{"compound": "cubic Laves phase PuNi2", "system": "(100) surface, a half layer of Ni termination above Pu", "method": "DFT-r2SCAN", "surface energy [J/m2]": 1.69}
{"compound": "SrP15", "space_group": "P-1, #2", "system": "(001) surface, P termination above 2 P", "method": "r²SCAN+rVV10", "surface energy [J/m2]": 0.21}
{"compound": "Sc5CP2", "space_group": "Pbam, #55", "system": "(100) surface, Sc termination above Sc and P", "method": "DFT-r2SCAN", "surface energy [J/m2]": 1.04}
{"compound": "Co2FeAl", "space_group": "Fm-3m, #225", "system": "(110) surface, Co2FeAl termination above Co2FeAl", "method": "DFT-r2SCAN", "surface energy [J/m2]": 2.53}
{"compound": "Ca5TeSe4", "space_group": "I4/m, #87", "system": "(110) surface, a half layer of CaTe termination above CaSe", "method": "r²SCAN+rVV10", "surface energy [J/m2]": 0.76}
{"compound": "GeO", "space_group": "Pca2_1, #29", "system": "(120) surface, Ge termination above O", "method": "r²SCAN+rVV10", "surface energy [J/m2]": 0.41}
{"compound": "calciborite (CaB2O4)", "space_group": "Pccn", "system": "(100) surface, ending in CaO (out of CaO3) over B, 2 O (out of CaO3), B2O2 and CaO3", "method": "DFT-r2SCAN", "remark": "The electron affinity lies outside the usual range, so it may be wrong", "surface energy [J/m2]": 1.03}
{"compound": "cubic Laves phase SrPd2", "space_group": "Fd-3m", "system": "(111) surface, ending in half a plane of Pd over Sr", "method": "DFT-r2SCAN", "surface energy [J/m2]": 1.02}